Crystal  Space group  System  Theory  Remark  Result
FeSi-type osmium monosilicide(2 1 0) slab  -  -  r2SCAN meta-GGA  -  surface energy σ 2.4 J m-2
Cd4CsP3  P4/mmm  -  r2SCAN+rVV10  -  V/N 26 Å3/atom
VCrO5  Cm  neutral v_O center  r2SCAN meta-GGA  -  net magnetic moment of the vacancy supercell relative to the pristine supercell 2 μ_B
Si, doped with 10^19.88 cm⁻³ B, grown at 900 °C with 10^−2.5 bar of hydrogen, annealed at 400 °C  -  -  HSE (25% exact exchange in Si, 33% in Ge) defect energies in mass action  an upper limit  compensating charge density (log10 of the value in cm⁻³) 12